| Compound | Symmetry | Method | Result | experiment |
|---|---|---|---|---|
| CaTe2O5 | No. 133 | r2SCAN | density 4.49 g/cm³; energy above competing phases 17 meV/atom; cohesive energy 4.34 eV/atom | - |
| BaMg16Zn15Te32 | P1 | HSEsol | density 4.66 g/cm³; energy above competing phases 40 meV/atom | - |
| NaV6S8 | No. 3 | r2SCAN | density 3.69 g/cm³; cohesive energy 4.79 eV/atom; states at Fermi level 0.169 per eV per atom | - |
| Ho4Si3B8 | No. 127 | r2SCAN | density 7.08 g/cm³; energy above competing phases 104 meV/atom; states at Fermi level 0.25 per eV per atom | - |
| Tl8Ru8O27 | No. 115 | r2SCAN | density 8.90 g/cm³; energy above competing phases -4 meV/atom; cohesive energy 4.40 eV/atom; states at Fermi level 0.28 per eV per atom | - |
| Mg2ZnAs2 | P3m1 | r2SCAN | density 4.39 g/cm³; energy above competing phases 8 meV/atom; cohesive energy 2.73 eV/atom | - |
| Ta2AlC MAX phase | - | r2SCAN | density 11.69 g/cm³; energy above competing phases 6 meV/atom; cohesive energy 7.34 eV/atom; states at Fermi level 0.31 per eV per atom | density = 11.82 g/cm³ |
| Na2Si2Se5 | No. 63 | r2SCAN+rVV10 | density 3.49 g/cm³; energy above competing phases -9 meV/atom; cohesive energy 3.67 eV/atom | Na2Si2Se5 (phase not stated): density = 3.44 g/cm³ (orthorhombic, calculated from lattice parameters, X-ray) |
| CsPd4As2 | No. 166 | r2SCAN | density 7.68 g/cm³; energy above competing phases 45 meV/atom; cohesive energy 3.67 eV/atom; states at Fermi level 0.59 per eV per atom | - |
| Ti2ReSi | No. 225 | r2SCAN | density 8.83 g/cm³; energy above competing phases 240 meV/atom; cohesive energy 5.86 eV/atom; states at Fermi level 0.94 per eV per atom | - |
| La4ZnO4TeSe2 | No. 119 | r2SCAN | density 6.25 g/cm³; energy above competing phases 5 meV/atom; cohesive energy 5.92 eV/atom | - |
| Sc4Pd3Si | Im-3m | r2SCAN | density 6.11 g/cm³; energy above competing phases 53 meV/atom; cohesive energy 4.99 eV/atom; states at Fermi level 0.57 per eV per atom | - |
| NaLiSc2Hf4S12 | Cm | r2SCAN | density 4.39 g/cm³; energy above competing phases 8 meV/atom; cohesive energy 5.47 eV/atom | - |
| In4S3 | No. 58 | r2SCAN | density 5.05 g/cm³; energy above competing phases 17 meV/atom; cohesive energy 3.23 eV/atom | - |
| Sc3Ti2Ge3 | No. 193 | r2SCAN | density 5.06 g/cm³; energy above competing phases 2 meV/atom; cohesive energy 4.99 eV/atom; states at Fermi level 0.48 per eV per atom | - |
| NaLa(CN2)2 | I422 | r2SCAN | density 3.93 g/cm³; energy above competing phases 14 meV/atom; cohesive energy 5.73 eV/atom | - |
| K2AgNbS4 | No. 70 | r2SCAN+rVV10 | density 3.15 g/cm³; energy above competing phases -4 meV/atom; cohesive energy 4.16 eV/atom | - |
| CdAlSbSe | No. 160 | r2SCAN+rVV10 | density 4.93 g/cm³; energy above competing phases -15 meV/atom; cohesive energy 3.16 eV/atom | - |
| Ti2NiCu3Al2 | No. 224 | r2SCAN | density 6.32 g/cm³; energy above competing phases 3 meV/atom; cohesive energy 4.52 eV/atom; states at Fermi level 0.45 per eV per atom | - |
| HgAl4 | No. 166 | r2SCAN | density 5.75 g/cm³; energy above competing phases 90 meV/atom; cohesive energy 2.88 eV/atom; states at Fermi level 0.37 per eV per atom | - |
| TaVO5 | No. 85 | r2SCAN+U | density 5.70 g/cm³; energy above competing phases 25 meV/atom | - |
| benitoite-type BaSi4O9 | - | r2SCAN | density 3.80 g/cm³; energy above competing phases 9 meV/atom; cohesive energy 6.41 eV/atom | - |
| PrPt4B | No. 191 | r2SCAN | density 15.54 g/cm³; energy above competing phases 2 meV/atom; states at Fermi level 0.28 per eV per atom | - |
| SnGe2F8 | P21/c | r2SCAN+rVV10 | density 4.54 g/cm³; energy above competing phases 76 meV/atom; cohesive energy 4.14 eV/atom | - |
| RaAc5Sb2Te4 | P4/mmm | r2SCAN+rVV10 | density 7.51 g/cm³; energy above competing phases 30 meV/atom; cohesive energy 4.76 eV/atom; states at Fermi level 0.38 per eV per atom | - |
| NaInSeS | No. 160 | r2SCAN | density 4.61 g/cm³; energy above competing phases 9 meV/atom; cohesive energy 3.29 eV/atom | - |
| Ni7Pt4Zn2In3N2 | No. 123 | r2SCAN | density 12.16 g/cm³; energy above competing phases 52 meV/atom; cohesive energy 4.44 eV/atom; states at Fermi level 0.48 per eV per atom | - |
| WSi2N4 | No. 194 | r2SCAN+rVV10 | density 6.74 g/cm³; energy above competing phases 31 meV/atom; cohesive energy 6.46 eV/atom | - |
| GaZr4N3 | No. 194 | r2SCAN | density 7.03 g/cm³; energy above competing phases 33 meV/atom; cohesive energy 6.61 eV/atom; states at Fermi level 0.24 per eV per atom | - |
| 1T-vanadium(II) chloride | No. 164 | r2SCAN+rVV10 | density 3.20 g/cm³; energy above competing phases -194 meV/atom; cohesive energy 4.27 eV/atom | density = 3.09 g/cm³ (hexagonal), cohesive energy = 3.98 eV per atom (heats of formation) |
| Ba3CrNb32O56 | No. 1 | r2SCAN | density 6.25 g/cm³; energy above competing phases 9 meV/atom; cohesive energy 6.79 eV/atom | - |
| GaAl3 | P63/mmc | r2SCAN | density 3.83 g/cm³; energy above competing phases 92 meV/atom; cohesive energy 3.31 eV/atom; states at Fermi level 0.40 per eV per atom | - |